compound; symmetry; method; incompressibility [GPa]
Sr5(BO3)3F; Pnma; r2SCAN meta-GGA; 72
C22H18CoN2O10; P-1, triclinic; r²SCAN+rVV10; 33
Ba5SnGe2; I4/mcm; r2SCAN meta-GGA; 26
BaRuP; P4/nmm; r²SCAN+rVV10; 41
Ga5Ni; I4/mcm, tetragonal; r2SCAN meta-GGA; 91
Ta6C5; C2/m, monoclinic; r2SCAN meta-GGA; 286
VNb3S8; R-3m, rhombohedral; r²SCAN+rVV10; 42
Zn4PdHf; P6/mmm, hexagonal; r2SCAN meta-GGA; 130
C11H13NO; P21, monoclinic; r²SCAN+rVV10; 12
Heusler MnNi2Sb; -; r2SCAN meta-GGA; 149
Pd2Sr3; R-3, rhombohedral; r2SCAN meta-GGA; 30
praseodymium gallate; Pnma, orthorhombic; r2SCAN meta-GGA; 183
Dy2SrO4; Pnma, orthorhombic; r2SCAN meta-GGA; 122
Cu2Pt4Fe3; C2/m, monoclinic; r2SCAN meta-GGA; 206
SNAS (NbAl3Sr3Si2O14); -; r2SCAN meta-GGA; 107
zinc cadmium selenocyanate; I-4, tetragonal; r2SCAN meta-GGA; 10